In5GaPSbAs4 in #8
functional: WC
mixing energy relative to In5GaPSb5 and In5GaPAs5 in the Cm structure: 14.98 meV/atom

alpha-Al2O3 in #167
functional: PBEsol+D3(BJ)
G_VRH: 158.6 GPa
Hill-averaged Young's modulus: 390.6 GPa
elastic tensor component C11: 464.7 GPa
elastic tensor component C12: 151.0 GPa
elastic tensor component C13: 121.9 GPa
elastic tensor component C33: 466.5 GPa
measured: shear modulus 152 GPa (corundum, ceramic, 99.5% purity), Young's modulus 390 GPa (99% Al2O3 ceramic), C11 497.3 GPa (sapphire, single crystal), C12 162.7 GPa (sapphire, single crystal), C13 112.2 GPa (trigonal, single crystal, 300 K), C33 498 GPa (trigonal (-3m), single crystal)

ordered Hf0.5Zr0.5O2 in #115, neutral missing oxygen atom (next to 2 Hf), 24-atom cell, from the pure elements
functional: MACE-MPA-0+D3(BJ) (machine-learned potential)
formation enthalpy: 6.10 eV

TiO2-II (001) in #60, 9.9 Å film
functional: PBE
surface formation energy: 0.95 J/m^2
measured: TiO2 (rutile, P42/mnm): mean surface energy 2.2 J/m² (surface enthalpy)

Ba2Pb2Zr3NbO12 in I4mm
functional: PBE
remark: doubtful
density of states within about 0.4 eV of the Fermi energy: 0.193 states/eV per atom

K4AgAuBi2 in #12
functional: HSE06@PBE
calculated bandgap: 1.32 eV

Ga2S2Te in #109
functional: LDA
calculated widest DOS gap near the Fermi level E_F: 1.878 eV
calculated E_LUMO − E_HOMO: 1.878 eV

rock-salt InN
functional: r²SCAN+rVV10
calculated lowest direct bandgap: 1.237 eV
measured: InN (P63mc): band gap 0.67 eV

Fe2Mn in I4/mmm
functional: MACE-MPA-0 (machine-learned potential)
ΔE_f: 0.08 eV/atom

Sn3S4Se2 in #12
functional: PBE+D3(BJ)
calculated bandgap: 0.81 eV

WSeTe in #186, atomically thin sheet, 2 layers
functional: LDA
average electron effective mass: 0.36 mₑ

MoTeSe in C2/m
functional: r²SCAN+D3(BJ)
average interlayer distance d: 6.894 angstrom

In2AlGaAs3Sb in #6, mercury atom occupying an aluminum lattice site, 1 in 4
functional: PBEsol
ΔE_sub: 1.05 eV

MoAg in P21/m, (010) surface, 8.2 Å film
functional: PBEsol
electron work function: 4.54 eV

Nb2VN3 in Pmn21, neutral N vacancy (next to 4 Nb and 2 V), 24-atom cell, from the pure elements
functional: PBE
formation enthalpy: 3.98 eV

L10 NiPd (110), 5.8 Å film
functional: PET-OMat-S (machine-learned potential)
surface formation energy: 1.78 J/m^2